With r²SCAN with HSE06 band edges, we obtain for a K(Ba) center in As2 Ba3 O8 (space group R-3m, No. 166) (crystallographic site 6c, frac. coords. [0, 0, 0.21]) (remark: further charges may be stable) a (0/-1) defect level above the top of the valence band of 1.34 eV and a (0/-1) defect level below the bottom of the conduction band of 4.94 eV.
Calculations on P on S's site in RhSnS (space group P21/c) with r²SCAN with HSE06 band edges yield a (0/-1) defect level above the top of the valence band of 0.01 eV and a (0/-1) defect level below the bottom of the conduction band of 0.55 eV.
As measured, C1 Si1 (4H, P63mc) has a defect level below the conduction band of 0.97 eV (for V, acceptor, V4+/V3+, approximate, radiotracer DLTS). As measured, C1 Si1 (6H, P63mc) has a defect level above the valence band of 1.31 eV (for V, donor), a defect level below the conduction band of 1.48 eV (single crystal, for V, deep donor, V4+ (3d1)) and a defect level above the valence band of 2.4 eV (for V, acceptor). Calculations on substitutional vanadium on the silicon site in C1 Si1 (space group P3m1, No. 156) (Wyckoff site 1b, x = 1/3, y = 2/3, z = 0.6) with HSE06 yield a (+1/0) defect level above the top of the valence band of 1.12 eV, a (+1/0) defect level below the bottom of the conduction band of 1.51 eV, a (0/-1) defect level above the top of the valence band of 1.99 eV and a (0/-1) defect level below the bottom of the conduction band of 0.64 eV.
With HSE06, we obtain for a La(Ba) center in ordered BaSe0.8S0.2 (space group Immm, No. 71) (4i position, fractional coordinates 0, 0, 0.4) a (+1/0) defect level above the top of the valence band of 2.80 eV and a (+1/0) defect level below the bottom of the conduction band of 0.04 eV.
Calculations on N on O's site in GeSiO4 (space group P3121) (site 6c at 0.13 0.72 0.79) with r²SCAN with HSE06 band edges yield a (+1/0) defect level above the top of the valence band of 1.40 eV, a (+1/0) defect level below the bottom of the conduction band of 5.11 eV, a (0/-1) defect level above the top of the valence band of 3.57 eV and a (0/-1) defect level below the bottom of the conduction band of 2.94 eV.
With HSE06, we obtain for a Co(Mg) center in La1 Mg2 N4 Nb1 (space group Pmn2_1, No. 31) a (+2/+1) defect level above the top of the valence band of 0.10 eV, a (+2/+1) defect level below the bottom of the conduction band of 3.40 eV, a (+1/0) defect level above the top of the valence band of 0.82 eV, a (+1/0) defect level below the bottom of the conduction band of 2.69 eV, a (0/-1) defect level above the top of the valence band of 2.93 eV and a (0/-1) defect level below the bottom of the conduction band of 0.58 eV.
Calculations on a Sn(Bi) center in Au3 Bi4 Sm3 (space group I-43d, No. 220) with r²SCAN+rVV10 with HSE06 band edges (remark: 4f levels left out) yield a (0/-1) defect level above the top of the valence band of 0.08 eV and a (0/-1) defect level below the bottom of the conduction band of 0.69 eV.
With HSE06, we obtain for a H(i) center in Al1 Cu2 Ga1 Te4 (space group I-4, No. 82) a (+1/-1) defect level above the top of the valence band of 0.57 eV and a (+1/-1) defect level below the bottom of the conduction band of 1.02 eV.
Calculations on a Se(As) center in As1 Cu1 Sr1 (space group P6_3/mmc, No. 194) with HSE06 yield a (+1/0) defect level above the top of the valence band of 0.51 eV and a (+1/0) defect level below the bottom of the conduction band of 0.03 eV.
With HSE06, we obtain for a B(Si) center in beta-Si3N4 (space group P6_3/m, No. 176) a (0/-1) defect level above the top of the valence band of 0.84 eV and a (0/-1) defect level below the bottom of the conduction band of 4.93 eV.
Calculations on a V(In) center in In2 Se6 Zn3 (space group R3, No. 146) (Wyckoff site 3a, x = 0, y = 0, z = 0.5) with r²SCAN+rVV10 with HSE06 band edges (remark: further charges may be stable) yield a (-2/-3) defect level above the top of the valence band of 1.69 eV and a (-2/-3) defect level below the bottom of the conduction band of 0.19 eV.
With r²SCAN with HSE06 band edges, we obtain for a H(i) center in O8 V2 W1 (space group Cm, No. 8) (remark: further charges may be stable) a (+1/0) defect level above the top of the valence band of 2.44 eV and a (+1/0) defect level below the bottom of the conduction band of 0.22 eV.
Calculations on a N(O) center in Bi2 O5 Sr2 (space group P2_1/m, No. 11) (2e site (0.52, 0.25, 0.75)) with r²SCAN with HSE06 band edges yield a (+3/+2) defect level above the top of the valence band of 0.11 eV, a (+3/+2) defect level below the bottom of the conduction band of 3.10 eV, a (0/-1) defect level above the top of the valence band of 1.34 eV and a (0/-1) defect level below the bottom of the conduction band of 1.87 eV.
With HSE06, we obtain for substitutional vanadium on the germanium site in As1 Ge2 Hg2 P3 (space group C2, No. 5) a (0/-1) defect level above the top of the valence band of 0.17 eV and a (0/-1) defect level below the bottom of the conduction band of 0.32 eV.
With HSE06, we obtain for N on S's site in Cu6As4S9 (space group P1) (site 1a at 0.25 0.49 1.01) a (0/-1) defect level above the top of the valence band of 0.04 eV and a (0/-1) defect level below the bottom of the conduction band of 1.07 eV.
Calculations on a H(i) center in F6 Hf1 Li2 (space group P-31m, No. 162) with r²SCAN with HSE06 band edges yield a (+1/-1) defect level above the top of the valence band of 6.68 eV and a (+1/-1) defect level below the bottom of the conduction band of 3.22 eV.
With r²SCAN with HSE06 band edges, we obtain for Nd on Sr's site in SrTiO3 (space group Imma) (remark: By its imaginary polar vibration the perfect crystal would distort at 0 K, and these numbers are for the undistorted form; 4f levels left out) a (+1/0) defect level above the top of the valence band of 3.38 eV and a (+1/0) defect level below the bottom of the conduction band of 0.00 eV.
With HSE06, we obtain for Al on Sn's site next to In on Sn's site in rutile SnO2 (space group P42/mnm) (remark: Al_Sn–In_Sn(+2) can rearrange into a lower defect; the host may rearrange around Al_Sn–In_Sn(+2); the host may rearrange around Al_Sn–In_Sn(+1)) a (+2/+1) defect level above the top of the valence band of 0.02 eV and a (+2/+1) defect level below the bottom of the conduction band of 2.82 eV.
With r²SCAN with HSE06 band edges, we obtain for Al on C's site in MgB2C2 (space group Cmce) (site 16g at 0.12 0.17 0.22) (remark: further charges may be stable) a (+3/+2) defect level above the top of the valence band of 0.81 eV, a (+3/+2) defect level below the bottom of the conduction band of 1.08 eV, a (+2/+1) defect level above the top of the valence band of 1.09 eV, a (+2/+1) defect level below the bottom of the conduction band of 0.80 eV, a (+1/0) defect level above the top of the valence band of 1.84 eV and a (+1/0) defect level below the bottom of the conduction band of 0.05 eV.
Calculations on the V(Hf)–V(O) pair in Hf1 O2 (space group Pca2_1, No. 29) with PBE0 (remark: v_Hf–v_O(-4) may not be converged; v_Hf–v_O(-6) may not be converged) yield a (-4/-6) defect level above the top of the valence band of 6.17 eV.
Calculations on Ge on Al's site next to a vacancy of Al in wurtzite AlN (space group P63mc) with HSE06 yield a (-1/-2) defect level above the top of the valence band of 2.40 eV and a (-1/-2) defect level below the bottom of the conduction band of 3.20 eV.
With r²SCAN with HSE06 band edges, we obtain for Ga on Cu's site in CuBeGaSe3 (space group Cm) (remark: further charges may be stable) a (+2/+1) defect level above the top of the valence band of 0.98 eV, a (+2/+1) defect level below the bottom of the conduction band of 0.81 eV, a (+1/0) defect level above the top of the valence band of 1.02 eV and a (+1/0) defect level below the bottom of the conduction band of 0.78 eV.
With HSE06, we obtain for a F(O) center in Ba1 O17 Si5 Y4 (space group P2_1/m, No. 11) (4f site at (0.36, 0.67, 0.7)) a (+1/-1) defect level above the top of the valence band of 4.98 eV and a (+1/-1) defect level below the bottom of the conduction band of 1.67 eV.
Calculations on a Si(As) center in As2 La1 (space group P2_1/c, No. 14) (4e site (0.28, 0.62, 0.45)) with r²SCAN+rVV10 with HSE06 band edges yield a (0/-1) defect level above the top of the valence band of 0.18 eV and a (0/-1) defect level below the bottom of the conduction band of 0.22 eV.